Calculated properties

Ba8Pt3Pd2 (space group C2/m) was studied in PET-OMAD-S (machine-learned potential), where its shear modulus (Hill average) equals 10.98 GPa, its Young's modulus (Hill average) equals 28.87 GPa, its Poisson's ratio (Hill average) equals 0.314, its longitudinal speed of sound in a polycrystal equals 2.550 km/s, its transverse speed of sound in a polycrystal equals 1.328 km/s and its elastic Debye temperature equals 130.6 K.

Ti4C3Sb (space group P6_3/mmc, no. 194) was studied in PET-MAD-S 1.6 (machine-learned potential), where its shear modulus (Hill average) equals 109.2 GPa, its Young's modulus (Hill average) equals 272.4 GPa, its elastic constant C11 equals 331.2 GPa, its elastic constant C12 equals 106.4 GPa, its elastic constant C13 equals 96.26 GPa and its elastic constant C33 equals 359.5 GPa.

Within MACE-MPA-0 (machine-learned potential), Hf2WAl3 (space group R-3m) is found to have a shear modulus (Hill average) of 80.85 GPa, a Young's modulus (Hill average) of 204.8 GPa, an elastic constant C11 of 236.2 GPa, an elastic constant C12 of 103.8 GPa, an elastic constant C13 of 85.54 GPa and an elastic constant C33 of 294.7 GPa.

Fr2KCl3 (space group P-3m1) was studied in GGA-PBEsol, where its shear modulus (Hill average) equals 6.87 GPa, its Young's modulus (Hill average) equals 17.90 GPa, its elastic constant C11 equals 22.69 GPa, its elastic constant C12 equals 9.00 GPa, its elastic constant C13 equals 12.82 GPa and its elastic constant C33 equals 21.56 GPa.

Within PET-OMat-S (machine-learned potential), LaRhP (space group P63/mmc) is found to have a shear modulus (Hill average) of 26.38 GPa, a Young's modulus (Hill average) of 73.36 GPa, an elastic constant C11 of 177.3 GPa, an elastic constant C12 of 131.3 GPa, an elastic constant C13 of 74.22 GPa and an elastic constant C33 of 130.5 GPa.

Within GGA-PBEsol, AgBS2 (space group P2_1, no. 4) is found to have a shear modulus (Hill average) of 20.43 GPa, a Young's modulus (Hill average) of 53.24 GPa, a Poisson's ratio (Hill average) of 0.303, a longitudinal speed of sound in a polycrystal of 4.117 km/s and a transverse speed of sound in a polycrystal of 2.190 km/s.

CuPd5Mg4 (space group P4/mmm, no. 123) was studied in MACE-MPA-0 (machine-learned potential) (remark: doubtful: the cell is unstable against strain in DFT), where its shear modulus (Hill average) equals 35.45 GPa, its Young's modulus (Hill average) equals 94.77 GPa, its elastic constant C11 equals 116.5 GPa, its elastic constant C12 equals 87.70 GPa, its elastic constant C13 equals 86.05 GPa and its elastic constant C33 equals 117.6 GPa.

Within SevenNet-l3i5 (machine-learned potential), Ni4Ti2Hf2Si3Ge (space group Cm, no. 8) is found to have a shear modulus (Hill average) of 48.34 GPa, a Young's modulus (Hill average) of 131.3 GPa, a highest zone-centre vibration of the computed cell of 357.9 cm⁻¹, an energy of mixing from HfTiNi2Si2 and HfTiNi2Ge2 in the R3m structure of 8.046 meV/atom, a Poisson's ratio (Hill average) of 0.358 and a longitudinal speed of sound in a polycrystal of 5.359 km/s.

SnInAlMgO6 (space group R3, no. 146) was studied in GGA-PBEsol, where its shear modulus (Hill average) equals 84.19 GPa, its Young's modulus (Hill average) equals 218.0 GPa, its elastic constant C11 equals 323.6 GPa, its elastic constant C12 equals 140.5 GPa, its elastic constant C13 equals 104.4 GPa and its elastic constant C33 equals 264.8 GPa.

TiRb2Br2Cl4 (space group I4/mmm, no. 139) was studied in vdW-DF, where its shear modulus (Hill average) equals 6.71 GPa, its Young's modulus (Hill average) equals 17.30 GPa, its highest zone-centre vibration of the computed cell equals 305.6 cm⁻¹, its energy of mixing from Rb2TiBr6 and Rb2TiCl6 in the Fm-3m structure equals 2.702 meV/atom, its Poisson's ratio (Hill average) equals 0.289 and its longitudinal speed of sound in a polycrystal equals 2.744 km/s.

BaSrRhGe (space group R3m) was studied in PET-MAD-S 1.6 (machine-learned potential), where its shear modulus (Hill average) equals 7.42 GPa, its Young's modulus (Hill average) equals 20.09 GPa, its elastic constant C11 equals 59.37 GPa, its elastic constant C12 equals 29.36 GPa, its elastic constant C13 equals 6.78 GPa and its elastic constant C33 equals 26.71 GPa.

MoBr4 (space group C2/m, no. 12) was studied in r²SCAN+rVV10, where its shear modulus (Hill average) equals 11.36 GPa, its Young's modulus (Hill average) equals 28.95 GPa, its largest spin moment on one atom equals 0.827 μB and its Poisson's ratio (Hill average) equals 0.274.